Simulation summary

Crystal; Symmetry; Method; Result
Ni2SbTe; P-6m2; r²SCAN; "mean atoms-in-molecules (AIM) charge on Ni -0.05 e; mean atoms-in-molecules (AIM) charge on Sb 0.25 e; mean atoms-in-molecules (AIM) charge on Te -0.14 e"
SrZnIn; P6_3/mmc; r²SCAN; "mean atoms-in-molecules (AIM) charge on Sr 1.35 e; mean atoms-in-molecules (AIM) charge on Zn -0.56 e; mean atoms-in-molecules (AIM) charge on In -0.79 e"
Cs3WF8; I-42m; r2SCAN+U; "mean atoms-in-molecules (AIM) charge on Cs 0.93 e; mean atoms-in-molecules (AIM) charge on W 3.17 e; mean atoms-in-molecules (AIM) charge on F -0.75 e"
Ta5W11; Pm; r²SCAN; "mean atoms-in-molecules (AIM) charge on Ta 0.60 e; mean atoms-in-molecules (AIM) charge on W -0.27 e"
Zr3Cu4Sn4; I-42m; r²SCAN; "mean atoms-in-molecules (AIM) charge on Zr 1.52 e; mean atoms-in-molecules (AIM) charge on Cu -0.79 e; mean atoms-in-molecules (AIM) charge on Sn -0.35 e"
SrSnTe3; Pnma; r2SCAN+rVV10; "mean atoms-in-molecules (AIM) charge on Sr 1.48 e; mean atoms-in-molecules (AIM) charge on Sn 0.77 e; mean atoms-in-molecules (AIM) charge on Te -0.75 e"
YNi5Si2; Immm; r²SCAN; "mean atoms-in-molecules (AIM) charge on Y 1.73 e; mean atoms-in-molecules (AIM) charge on Ni -0.43 e; mean atoms-in-molecules (AIM) charge on Si 0.21 e"
NaMnIn2Cl5; Cmc2_1; r2SCAN+U+rVV10; "mean atoms-in-molecules (AIM) charge on Na 0.88 e; mean atoms-in-molecules (AIM) charge on Mn 1.43 e; mean atoms-in-molecules (AIM) charge on In 0.79 e; mean atoms-in-molecules (AIM) charge on Cl -0.78 e"